formula, symmetry, case, functional, remark, result
Ti2VAu, P4_2/mmc, -, HSE06, without LO-TO splitting, highest-frequency Γ mode without LO–TO splitting 373 1/cm
NaK2F3, I4/mmm, -, r2SCAN, -, density 2.596 g/cc; average nearest-neighbor distance ⟨d_NN⟩ 2.427 Å; cell length a 3.650 Å; unit-cell edge length c 15.19 Å; average nearest-neighbor distance at the 6-coordinate F site 2.567 Å
LaScIr, P4/nmm, -, PBEsol, -, average volume per atom 23.0 A^3/atom
CaHgF4, P4/mmm, -, PBEsol, -, static k value 9.4
Mg2Cu3S4Te, R3m, "[0001] axis strained by +3%, remaining dimensions unchanged", HSE06, -, electronic DOS in a window of about ±0.2 eV centered on the Fermi energy 0.502 states/eV per atom; total energy per atom referenced to zero strain 5.385 meV atom⁻¹; uniaxial stress σ (positive in tension) 2.714 GPa
Mn2CuGe, P4/mmm, -, HSE06, doubtful: it relaxed to a cell whose proportions differ from the given one's by over 8%, magnetic moment 2.13 Bohr magnetons per atom
FeRh2Pb, I4/mmm, -, PBEsol+DMFT, -, long-time d-shell moment in the paramagnet (maximum over sites) 2.882 μB; largest unscreened (instantaneous) d-shell local moment 3.004 μB
LiN3, R-3m, -, MS-PBEl, doubtful, harmonic mean of the directional hole effective masses 2.127 m0
BaSrIn, F-43m, -, PET-MAD-S 1.6 (machine-learned potential), -, lowest optical phonon frequency at Γ (imaginary shown as negative) 87.50 1/cm
Ba4N2HI, R-3m, +1.5% uniaxial strain along [0001], r2SCAN, -, lowest optical phonon frequency at Γ (imaginary shown as negative) 23.32 1/cm; one-third of the trace of the high-frequency dielectric tensor 5.628; mean long-wavelength refractive index 2.372
KRb3AuICl2, Pm, -, PBEsol, -, calculated minimum direct energy gap 3.306 eV
WMo2S5Te, P3m1, -, GFN1-xTB (tight binding), doubtful: it relaxed to a cell whose proportions differ from the given one's by over 8%, incompressibility 68 GPa
Y2PtAl, Amm2, using the La2PtAl cell parameters, BEEF-vdW, -, electronic DOS in a window of about ±0.2 eV centered on the Fermi energy 1.103 states/eV per atom; average Fermi velocity 2.729 10⁵ m/s
La5LiS8, I-4, -, PBEsol, without LO-TO splitting, highest-frequency Γ mode without LO–TO splitting 284 1/cm
In7P3As4, R3m, -, HSE06, -, calculated minimum direct energy gap 0.645 eV; harmonic mean of the directional hole effective masses 0.125 m0
GaAlNAs, R3m, -, r2SCAN, -, formation enthalpy -0.39 eV atom⁻¹